DFT results

1. the reaction Ti(C2H5)CpCl2* → Ti(C2H4)CpCl2* + H* on Al-terminated Al3Ti(110): rev-vdW-DF2 (remark: the barrier may be too low, as DFT didn't follow the whole path; the barrier may be far too high, as the path may not begin at the reactant's lowest pose) C-H distance in the transition state (breaking bond) 1.78 Å, magnitude of the transition state's imaginary frequency (rigid slab) 684 cm-1, net Bader charge on the adsorbate in the transition state -1.04 e, zero-point correction to the forward barrier -0.07 eV
2. the reaction MoBr4(g) + 2 HCOOH(g) → Mo(s) + 2 CO2(g) + 4 HBr(g): optB88-vdW//rev-vdW-DF2 (remark: this method missed its lab check, putting depositions too far uphill) electronic reaction energy 1.10 eV, reaction free energy with each gas at 1 bar (200 °C) -0.98 eV, reaction free energy with each gas at 1 bar (300 °C) -1.32 eV, reaction free energy with each gas at 1 bar (400 °C) -1.67 eV
3. reaction Ni(cyclo[CCHCHCHCH])(Cp)* → Ni(Cp)* + cyclo[CCHCHCHCH]* on Al/Ni-terminated NiAl(110): harmonic transition-state theory on RPBE//rev-vdW-DF2 (remark: the saddle has no imaginary mode on a rigid slab) log10 of the forward rate constant in s⁻¹ (200 °C) 9.1, log10 of the forward rate constant in s⁻¹ (300 °C) 9.7, log10 of the forward rate constant in s⁻¹ (400 °C) 10.1, log10 of the backward rate constant in s⁻¹ (300 °C, per site at unit coverages) 7.4
4. CH3CH2O adsorbed on Rh(111) already carrying 9.9 CO adsorbates per square nanometre, surface cell area 1.01 nm²: rev-vdW-DF2 shortest bond from adsorbate O to surface Rh 2.08 Å, C-H bond length within the adsorbate 1.10 Å, C-C bond length within the adsorbate 1.51 Å, C-O bond length within the adsorbate 1.47 Å
5. alpha-aluminum fluoride (space group R-3c), substitutional In impurity at the Al site (InAl): DD-RSH-CAM (remark: the host's gap may be too wide) transition level above valence band (0/-2) 12.88 eV, transition level below conduction band (0/-2) 2.64 eV
6. *Si(CH3)(OC(CH3)(CHC(CH3)(O))) → *SiOC(CH3)(CHC(CH3)(O)) + *CH3 step on nickel (111): harmonic transition-state theory on RPBE//rev-vdW-DF2 log10 of the forward rate constant in s⁻¹ (200 °C) -2.1, log10 of the forward rate constant in s⁻¹ (300 °C) 0.6, log10 of the forward rate constant in s⁻¹ (400 °C) 2.4, log10 of the backward rate constant in s⁻¹ (300 °C, per site at unit coverages) 7.9
7. one Sb atom on free-standing monolayer 1H-WS2 with two neighbouring empty S columns: rev-vdW-DF2 on r²SCAN+rVV10 geometries (remark: not checked against measurements) barrier to pass through the sheet from where it lands 3.92 eV
8. amorphous InGaZnO4 of low density (5.24 g/cm³), O atom (bonded to 1 Ga and 2 Zn; 3.95 Å from the defect) at an O vacancy (charge 0; the missing O was bonded to 2 In and 2 Zn; nearest metals In at 1.8 Å, In at 2.2 Å, Zn at 2.5 Å and Zn at 2.6 Å): LAK on r²SCAN geometries (remark: such values missed their lab check; a learned potential made the glass) quadrupole coupling C_Q of ¹⁷O 4.17 MHz
9. wurtzite ZnO (space group P63mc), interstitial Ar: r²SCAN with HSE06 band edges (remark: a lower state may be missing; a further charge may be stable) only stable charge 0.00 e
10. Ce-doped polar orthorhombic HfO2 (Pca2₁) with Ce on 6.25% of cation sites, fully relaxed, one Hf30Ce2O64 SQS, uniform switching through the tetragonal P4_2/nmc structure: r²SCAN+rVV10 mean travel of the anions relative to the cations 0.560 Å, effective charge of an anion over its travel -1.94 e
11. amorphous 4:1:1 indium-gallium-zinc oxide, Zn atom (neighbours O at 1.90, 1.96, 2.03 and 2.16 Å; nearest metal Zn at 3.04 Å; 4.82 Å from the defect) at an O vacancy (charge +1; the missing O was bonded to 2 In and 1 Ga; nearest metals In at 1.5 Å, Ga at 2.6 Å, In at 2.7 Å, Zn at 3.2 Å and In at 4.7 Å): DFT-r2SCAN (remark: not checked against measurements; a learned potential made the glass; the isotropic part lacks core polarization; this form is never the stable one in HSE06) isotropic ⁶⁷Zn hyperfine coupling 14.1 MHz, principal ⁶⁷Zn hyperfine value (smallest in size) 13.6 MHz, principal ⁶⁷Zn hyperfine value (middle in size) 13.7 MHz, principal ⁶⁷Zn hyperfine value (largest in size) 14.9 MHz
12. Ni(cyclo[C(CHCH3)CHCHCHCH]) adsorbed on Si-terminated NiSi2(111): RPBE//rev-vdW-DF2 (remark: the same calculation in rev-vdW-DF2 missed its lab check; a bond is so stretched that an adsorbate may be little more than its pieces) formation energy (against Ni(s), CH4(g) and H2(g)) 7.73 eV